Simulation summary

Formula & Case & Functional & Remark & Result \\
\hline
Si(100)-(2×1):H,OH with one of each on every dimer and all OH along the same edge of the row & surface O atom (bonded to H and Si, and to Al of the adsorbate; donating an H bond to O; level with the adsorbate-free surface's top heavy atom) beside intact adsorbed AlMe2Cl, adsorbed at a surface density of 0.85 × 10¹⁴ per cm² & r²SCAN on r²SCAN+rVV10 geometries & - & Bader charge of O (ground state) -1.58 e; Bader charge of O (with the core hole, counting its charge) -0.97 e \\
a-SiO2 with OH coverage of 4.1 nm⁻² & surface O atom (bonded to Si, and to Si of the adsorbate; 0.4 Å below the adsorbate-free surface's top heavy atom) beside the adsorbed product of the step O-H* + SiHCl3 → O-SiHCl2* + HCl, adsorbed at a surface density of 0.69 × 10¹⁴ per cm² & r²SCAN on r²SCAN+rVV10 geometries & one small patch, and a learned potential made the glass; the surface is metastable, as it has a lower form; the product may have lower forms & Bader charge of O (ground state) -1.62 e; Bader charge of O (with the core hole, counting its charge) -0.90 e \\
bare a-Al2O3 & surface O atom (bonded to 3 Al; 3.2 Å below the adsorbate-free surface's top heavy atom) beside reacted H2O (split into OH (on Al) and H (on O)), adsorbed at a surface density of 0.90 × 10¹⁴ per cm² & r²SCAN on r²SCAN+rVV10 geometries & one small patch, and a learned potential made the glass; other products may be lower & Bader charge of O (ground state) -1.68 e; Bader charge of O (with the core hole, counting its charge) -0.97 e \\
monoclinic ZrO2 & H at an interstitial site (H_{i}), defect charge of -1 & r2SCAN & - & Bader charge of O (one atom 2.6 Å from the defect's centre, the higher in value of 2 sorts there) -1.30 e; Bader charge of O (one atom 2.9 Å from the defect's centre) -1.31 e; Bader charge of Zr (one atom 3.1 Å from the defect's centre) 2.65 e; Bader charge of Zr (mean over 2 atoms 3.2 Å from the defect's centre) 2.66 e; Bader charge of O (one atom 3.6 Å from the defect's centre) -1.29 e; Bader charge of O (one atom 3.9 Å from the defect's centre) -1.35 e \\